First-principles data

Mg7Fe2O9 (C2, No. 5)
functional: r2SCAN+U
bulk modulus: 164 GPa

SbTe5 (P2/m, No. 10), (111) face
functional: r2SCAN+rVV10
work function: 4.6 eV

CaSn3 (R-3m, No. 166)
functional: r2SCAN
computed band gap: 0.0 eV

Cu2Al2Te3Se (C2)
functional: DD-r2SCANH with spin-orbit coupling
excess of the least direct gap over the band gap by DD-r2SCANH: 0.00 eV

Ba3Ca4H12Cl2 (P-6, No. 174), (0001) face
functional: r2SCAN
surface energy: 0.6 J/m2

Co7Al3 (C2/m), (100) surface
functional: r2SCAN
work function: 4.4 eV

Cs2ZnTiSe4 (Fddd, No. 70)
functional: r2SCAN+rVV10
net moment: 0.0 μB/atom

Rb2Ba2Te3 (P213)
functional: r2SCAN+rVV10
density: 4.79 g/cm³
cohesive energy: 3.64 eV/atom

KPd2Ge (P6_3/mmc, No. 194)
functional: r2SCAN
energy of formation: -0.4 eV/atom

Be10Se11 (C2/m, No. 12)
functional: r2SCAN+rVV10, with faces that a learned potential relaxed and DFT didn't
formation energy of a 5 nm particle, from slabs that a learned potential relaxed and DFT didn't: -0.766 eV per atom

Ti2Sb2O (I4/mmm, No. 139)
functional: r2SCAN
net moment: 0.0 μB/atom

HfTi4N5 (I4/mmm)
functional: r2SCAN
volume: 10 Å³/atom

Rb2LiLaH6 (Fm-3m)
functional: HSE06
net moment: 0.0 μB/atom

Zr2GeSiSe2 (P2_1/m, No. 11)
functional: r2SCAN
shear modulus: 71 GPa
Young's modulus: 174 GPa

NiTa2O6 (P321)
functional: r2SCANh
net moment: 0.0 μB/atom

Sc2NiGe6 (C2/m, No. 12)
functional: r2SCAN
volume: 17 Å³/atom

AgPSF2 (P2_1/c, No. 14)
functional: HSE06
computed least direct gap: 4.25 eV

delta-LiV2O5
functional: r2SCAN
largest atomic moment: 0.35 μB
magnetisation: 0.00 T
lead of parallel spins over the best other order: -13 meV per magnetic atom

FeTi5Sn2O16 (Pmmm, No. 47)
functional: r2SCAN+U
energy of formation: -2.7 eV/atom

rock salt barium oxide (Fm-3m, No. 225)
functional: LDA
bulk modulus: 86 GPa
expt.: bulk modulus 68.5 GPa

Sb2O5 (antimony pentoxide) (C2/m, No. 12)
functional: HSE06
net moment: 0.0 μB/atom

Ca3MoO6 (P2_1/c, No. 14), (100) face
functional: r2SCAN
surface energy: 1.0 J/m2

SrY11Zn2S10 (P4/nmm)
functional: r2SCAN
surface energy of the lowest termination of the easiest face: 0.52 J/m²
work function of the lowest termination of the easiest face: 1.26 eV

Sr3La4Ge13 (Cmcm, No. 63)
functional: r2SCAN
net moment: 0.0 μB/atom

K6Ga13Ge13As8 (F-43m)
functional: r2SCAN+rVV10
volume: 23 Å³/atom

β-ferric oxide
functional: HSE06
computed band gap: 3.1 eV
expt.: band gap 1.9 eV (β)

ThRuInH2 (P6_3/mmc, No. 194), (10-12) face
functional: PBEsol
surface energy: 1.1 J/m2

spinel Y2CdS4 (Fd-3m)
functional: r2SCAN
bulk modulus: 68 GPa

RbSc4Zr3N8 (C2/m, No. 12)
functional: r2SCAN
shear modulus: 116 GPa
Young's modulus: 287 GPa

Ra2CeO4 (I4/mmm, No. 139), start: r²SCAN
functional: GW (G0W0 from r2SCAN)
computed band gap: 4.5 eV

LaNb3O9 (P-3c1, No. 165)
functional: r2SCAN
density: 5.16 g/cm³
energy above competing phases: 52 meV/atom
cohesive energy: 6.84 eV/atom

MnPd4In (Cmcm)
functional: r2SCAN
shear modulus: 52 GPa
Young's modulus: 139 GPa